Computed values

Within DFT-HSE06, LuMn$_6$Se$_8$ (Fm$\bar{3}$m, cubic) (ε = +2% along [111], all other strain components zero) (remark: not the ground state) is found to have a density of states within about 0.4 eV of the Fermi energy of 0.133 states/eV per atom, a spin polarization around the Fermi energy of 92.52 % and a maximum site-projected spin moment of 4.478 μ_B.